Task: estimate the PBEsol result for PbTl₂I₃Cl (Cm, #8).
Answer: calculated band gap 2.11 eV

Task: estimate the HSE06 result for YMoGa (P4/nmm).
Answer: calculated band gap 0.00 eV

Q: What does HSE06 give for PbSn2ZnS4 (Cm)?
A: The calculated band gap is 1.61 eV.

Task: estimate the r²SCAN result for LaLuO₃ (lanthanum lutetium oxide) (R3̄, #148).
Answer: calculated band gap 4.32 eV
When LaLuO3 (perovskite, Pnma) is measured, the optical gap is 5.6 eV.

Task: estimate the DD-r2SCANH result for SbPO₅ (P4/nmm, #129).
Answer: calculated band gap 5.23 eV

Task: estimate the HSE06 result for Zn₅CuY (P4/mmm, #123).
Answer: calculated band gap 0.00 eV

Q: What does HSE06 give for SnMoW (I4/mmm, #139) (biaxial ε_∥ = -1%, (001) plane)?
A: The calculated band gap is 0.00 eV.

Q: What does LDA give for PtIrScMg (F4̄3m, #216)?
A: The calculated band gap is 0.00 eV.

Q: What does HSE06 give for In₄AuPd (P4/mmm, #123)?
A: The calculated band gap is 0.00 eV.

Q: What does TPSSh give for NaTlCdSe2 (C2/m)?
A: The calculated band gap is 1.53 eV.

Task: estimate the PBEsol result for w-boron nitride (P6₃mc, #186) (sheared by +1.12% between the [11̄00] and [112̄0] axes).
Answer: calculated band gap 4.92 eV
Experiment gives unstrained BN (hexagonal, P63/mmc) a band gap of 5.9 eV.

Q: What does ωB97X give for Y₂Ba₂O₅ (C2/m, #12) (-4.5% uniaxial deformation along [100])?
A: The calculated band gap is 9.07 eV.